Calculated properties

ZnTe, (10-10) film, about 11 Å thick, with S for the outermost Te
functional: PBEsol
EA: 4.08 eV

simple cubic Ge
functional: MACE-MPA-0 (machine-learned potential)
bulk elastic modulus: 63 GPa
observed: Ge (diamond, Fd-3m): bulk modulus = 75 GPa (single crystal, adiabatic)

monoclinic In3Ni [C2/m]
functional: vdW-DF-cx
D(E) averaged from about 0.4 eV below to about 0.4 eV above EF: 0.455 states/eV per atom

orthorhombic Ge2LaTi(001) surface [Cmcm], 6.2 Å slab
functional: PBEsol
vacuum work function: 3.51 eV

orthorhombic B4HfMg [Pmmm], H(i)^0, 24-atom cell, chemical potentials of the pure elements
functional: PBE
remark: doubtful: it includes the strain energy of another functional's geometry
formation enthalpy: 1.21 eV

NaLaTe2 [R-3m]
functional: PBEsol
V/N: 33.5 Å³ per atom

tetragonal O2Zr [P42/nmc]
functional: PBEsol
conduction-band effective mass: 0.76 m_e

monoclinic ordered Hf0.5Zr0.5O2(010) surface [P21/m], 7.2 Å slab
functional: PBE
E_surf: 0.92 J/m^2

tetragonal ordered Al0.75Ga0.25Se [I-42m]
functional: r²SCAN
E_f: -0.40 eV per atom

2H-I2Pb [P-3m1], nanosheet, N = 4 layers
functional: LDA
cleavage energy Ecl: 0.17 J/m^2

cubic Co2Sc [Fd-3m], Zr(Sc), doped with 12.5% zirconium
functional: PBE
D(E) averaged from about 0.4 eV below to about 0.4 eV above EF: 1.204 states/eV per atom
spin polarization near EF: -41.32 %
total magnetization of the cell: 13.21 Bohr magnetons
maximum local spin moment: 1.046 Bohr magnetons

Heusler TiFe2Sn [Fm-3m], (110) surface, 8.4 Å film
functional: r²SCAN
remark: doubtful
D(E) averaged from about 0.2 eV below to about 0.2 eV above EF: 0.852 states/eV per atom
spin polarization near EF: -31.64 %
maximum local spin moment: 2.398 Bohr magnetons

monoclinic CdO7Si2Sn [C2]
functional: PBEsol
conduction-band effective mass: 0.36 m_e

spinel ZnGa2O4 [Fd-3m]
functional: LDA
calculated widest band gap in the vicinity of the Fermi level: 2.524 eV
calculated E_LUMO − E_HOMO: 2.524 eV

wurtzite GaP [P63mc], (11-20) surface, 5.7 Å film
functional: rSCAN
EA: 4.64 eV
observed: GaP (cubic, F-43m): electron affinity = 4 eV

trigonal Al2C2TiW3 [P3m1], vanadium-for-W substitution (site 2 of 3), substituted fraction x = 1/12
functional: PBEsol
lattice parameter a: 2.985 angstrom
length of lattice vector c: 13.49 angstrom
average bond length at the dopant site (3 nearest neighbors): 2.029 angstrom
volume change per atom: -0.572 %